We ran HSE on a cadmium substitutional on tin (site 1 of 3) in Ca-Nb-Sn compound CaNb6Sn6 [P6/mmm] (1 in 12) and found that its substitution energy is 1.65 eV.
When the (110) surface of ZnHfN2 (zinc hafnium nitride) [I-42d] (5.0 Å film) is calculated with HSE, the mean distance to the nearest neighbour is 1.979 Å, the distance between the film's outermost nuclei is 3.611 Å and the shortest distance between two atoms is 1.920 Å.
We ran GGA-PBEsol on a silicon substitutional on copper in orthorhombic copper germanium selenide [Imm2] (1 in 10) (remark: doubtful: it relaxed to a cell whose proportions differ from the given one's by over 8%) and found that its density of states within about 0.4 eV of the Fermi level is 0.213 states/eV per atom.
When a free-standing 2D crystal of Hf3 S4 Se1 Te1 [Cm] (2 layers) is calculated with LDA (remark: doubtful), the ionization potential is 5.35 eV.